DFT results

Crystal, Space group, Case, Theory, Remark, Result
intermetallic Au3Cu2, P-3m1, -, MS2, -, density of electronic states g(E) within roughly 0.2 eV on either side of the Fermi level 0.330 states/eV per atom
intermetallic Ir2NiCuAl6, Amm2, -, WC, -, density of electronic states g(E) within roughly 0.2 eV on either side of the Fermi level 0.338 states/eV per atom
Cu3In4Sn, P4mm, -, optB88-vdW, doubtful, density of electronic states g(E) within roughly 0.2 eV on either side of the Fermi level 0.352 states/eV per atom
A15 V3Ge, Pm-3n, -, vdW-DF3-opt1, -, density of electronic states g(E) within roughly 0.2 eV on either side of the Fermi level 1.571 states/eV per atom
V3Al2C2N3, R3m, -1% biaxial strain in the (10-10) plane, r2SCAN meta-GGA, -, density of electronic states g(E) within roughly 0.2 eV on either side of the Fermi level 0.369 states/eV per atom; elastic strain energy 3.721 meV atom⁻¹; mean in-plane normal stress in the tension-positive convention -6.781 GPa
magnesium indium tin arsenide (MgInSnAs), P4mm, -, TM, -, density of electronic states g(E) within roughly 0.2 eV on either side of the Fermi level 0.463 states/eV per atom
Sb4GaAs5, I-4, in the unit cell of In4GaAs5, MGGAC, -, density of electronic states g(E) within roughly 0.2 eV on either side of the Fermi level 0.411 states/eV per atom
intermetallic FeGa, Pm-3m, in the unit cell of AgGa, r2SCAN meta-GGA, -, density of electronic states g(E) within roughly 0.2 eV on either side of the Fermi level 1.036 states/eV per atom; Fermi-surface average of vF 4.115 10⁵ m/s; spin polarization near the Fermi level -63.94 %; highest spin moment of any atom 3.159 Bohr magnetons